Calculated properties

1. Ba2LaTaO6 (P21/c, monoclinic), +2.4% biaxial strain in the (010) plane: PET-MAD-S 1.6 (machine-learned potential) average volume per atom 16.6 Å³/atom